DFT results

## ligand-exchange pathway from Al(CH<sub>3</sub>)<sub>2</sub>Cl + Al(C<sub>2</sub>H<sub>5</sub>)<sub>3</sub> to Al(C<sub>2</sub>H<sub>5</sub>)(CH<sub>3</sub>)Cl + Al(C<sub>2</sub>H<sub>5</sub>)<sub>2</sub>(CH<sub>3</sub>) in the gas phase
ωB97M-V//ωB97X-D3(BJ) results
remark: not checked against measurements
ΔH of reaction at 298 K: -1.0 kJ mol⁻¹
ΔG of reaction at 100 °C and 1 bar: -5.4 kJ mol⁻¹
ΔG of reaction at 200 °C and 1 bar: -6.7 kJ mol⁻¹
ΔG of reaction at 300 °C and 1 bar: -8.1 kJ mol⁻¹
ΔG of reaction at 400 °C and 1 bar: -9.4 kJ mol⁻¹

## Be<sub>12</sub>Nb in I4/mmm, r2SCAN-relaxed structure
HSE06 results
product of bulk resistivity and electron mean free path for current along a, with constant mean free path: 21.1 ×10⁻¹⁶ Ω m²
product of bulk resistivity and electron mean free path for current along c, with constant mean free path: 11.3 ×10⁻¹⁶ Ω m²
ρλ (constant λ, from direction-averaged σ): 16.4 ×10⁻¹⁶ Ω m²

## two-atom system of uncharged Ca and Tl in free space, lowest state found, E(AB) − E(A) − E(B)
scalar-relativistic ωB97M-V results
remark: not checked against measurements; lacks spin-orbit coupling, which matters here
E<sub>int</sub> at R = 1 Å: 183.0 eV
E<sub>int</sub> at R = 1.1 Å: 122.6 eV
E<sub>int</sub> at R = 1.2 Å: 83.70 eV
E<sub>int</sub> at R = 1.3 Å: 57.97 eV
E<sub>int</sub> at R = 1.4 Å: 40.61 eV
E<sub>int</sub> at R = 1.5 Å: 28.69 eV

## O_i in a-In-Zn-O (In:Zn = 1:5), at a site where it rests at charge 0 as a peroxide ion, with O bonded to Zn at 2.05 Å, In at 2.39 Å, and O bonded to Zn at 2.03 Å, Zn at 2.22 Å, Fermi level at the conduction band minimum, against ½O2
HSE06 results
remark: a learned potential made the glass; not checked against measurements, and a related check on crystals missed; a single hole may be bound too weakly; one site in one model
formation energy in charge state -1: 0.56 eV

## elemental silicon, oxygen–aluminum defect pair (O<sub>i</sub>–Al<sub>Si</sub>), charge 0, spin 1/2, about Cs symmetry, nucleus: Si with 4 Si at 2.31 to 2.36 Å, 2.31 Å from the atom with the most spin
HSE06 results
remark: this charge is never the stable one; probably depends on the cell's size; sensitive to the k-mesh; rough, as it's sensitive to the k-mesh; the isotropic part lacks core polarization
²⁹Si HFC A<sub>xx</sub> (principal value of smallest magnitude): 1.54 MHz
²⁹Si principal hyperfine coupling constant (intermediate in magnitude): 3.23 MHz
²⁹Si A-tensor eigenvalue of greatest magnitude: -13.5 MHz

## clean Co(0001), reaction Hf(NMe2)4 → Hf(NMe2)3* + NMe2* (Hf(NMe2)4 = tetrakis(dimethylamido)hafnium) at a full inhibitor layer of butanethiol (bound by BuSH → C4H9S* + ½ H2; 6.1 per nm²), surface cell area 1.47 nm², p = 10 Pa
transition-state theory on rev-vdW-DF2//r2SCAN+rVV10 results
remark: not checked against measurements; a structure isn't fully relaxed; a surface atom is drawn up, over an unknown barrier; an inhibitor lifts off the surface, over an unknown barrier; from a constrained structure, not a true saddle; includes a rearrangement of the surface; the final products' energy is unknown; the inhibitors move aside, over an unknown barrier; with estimated vibrations
log10 of the site-normalised net rate (s⁻¹) at 150 °C, parallel reactions not considered: -56.6
log10 of the site-normalised net rate (s⁻¹) at 250 °C, parallel reactions not considered: -46.9
log10 of the site-normalised net rate (s⁻¹) at 350 °C, parallel reactions not considered: -40.2

## reaction Ru(C2H4)Cp(CO)2* → RuCp(CO)2* + C2H4* on Ru(10-15)
RPBE//rev-vdW-DF2 results
remark: the saddle is mainly another motion than the bond's breaking; the top lies below the separated reactants or products
forward activation barrier from the adsorbed reactant: -0.06 eV

## the aqueous equilibrium [AsO2(OH)2]⁻ + C6H6O2 ⇌ [As(C6H4O2)(OH)4]⁻, ligand, in any protonation state: catecholate
r2SCAN-D4/SMD//B3LYP-D4 with 12 explicit outer waters results
remark: not checked against measurements, and ωB97M-V/SMD's mean absolute error on binding constants is 1.8 log units
log_10 K (25 °C): -3.1

## rhodium aluminide in Pm-3m, substitutional H (H_Al) in the off-centre configuration
LAK + defect scattering theory results
remark: not checked against measurements; may not be converged with the cell's size
residual resistivity per atomic percent in the dilute limit: 4.05 μΩ cm per at.%

## amorphous InGaZnO<sub>4</sub> with a low mass density of 5.24 g cm⁻³, In atom (bonded to 5 O at 2.11 to 2.22 Å), undefected host, quenched structure no. 1
r2SCAN with semicore states results
remark: such values missed their lab check, which had only other elements; a learned potential made the glass
C_Q(¹¹⁵In): 242 MHz

## amorphous TiO2 with 4.1 OH per nm², bis(tert-butylimido)bis(dimethylamido)molybdenum adsorbed, 1.46 nm² cell
rev-vdW-DF2//r2SCAN+rVV10 results
remark: not checked against measurements; one patch of a glass that a learned potential made
adsorption energy for molecular (undissociated) adsorption, negative if favourable: -1.41 eV

## the product complex of the gas-phase protolysis Pt(CH3)2(cod) + HCOOH → Pt(HCOO)(CH3)(cod) + CH4, singlet; cod: 1,5-cyclooctadiene
ωB97M-V//ωB97X-D3(BJ) results
remark: not checked against measurements
H<sub>rel</sub> (298 K, separated reactants as zero): -75.6 kJ mol⁻¹

## the gas-phase dissociative ionization e⁻ + ZrCl2(OH)2 → ZrCl2(OH)⁺ + OH + 2 e⁻
PBE0-D3(BJ)//ωB97X-D3(BJ) results
remark: not checked against measurements
0 K thermochemical limit for the reaction: 12.60 eV

## aqueous-phase hydrolysis of the Si-N linkage by water in the Si(CH<sub>3</sub>)<sub>2</sub>(NH<sub>2</sub>)-NHSiH<sub>3</sub> cluster representing SiCN, direct pathway with no adduct intermediate, in pure water, 3 extra water molecules treated explicitly
ωB97M-V/SMD//B3LYP-D4 results
remark: this method missed its lab check
ΔG<sub>RC</sub> relative to isolated reactants (T = 25 °C): 17.5 kJ mol⁻¹
free-energy barrier from the separated reactants for Si–O bond formation and Si–N bond cleavage with hydrogen transfer at 25 °C: 117.2 kJ mol⁻¹
G<sub>rel</sub> of the product complex (25 °C, reference: infinitely separated reactants): -14.7 kJ mol⁻¹

## bixbyite diindium trioxide in Ia-3, copper at the indium position, charge -1, spin 1/2, on the In site with 6 O at a mean 2.19 Å, about C2 symmetry, nucleus: In with 6 O at 2.13 to 2.27 Å, 3.41 Å from the atom with the most spin, mean of 2 alike
DD-PBE0 on HSE06 geometries results
indium-115 quadrupole coupling constant eQV_zz/h: 153 MHz
site spin magnetisation (Voronoi-cell integration): 0.000 electrons

## wurtzite ZnO in P63mc, Mg on Zn's site next to interstitial H, charge +1, Cs symmetry, local vibrational mode: the 2nd highest of 7 found about its light atoms, a bend or wag of H across its bond to O
PBEsol at r2SCAN's lattice results
ω<sub>harm</sub>: 659 cm^-1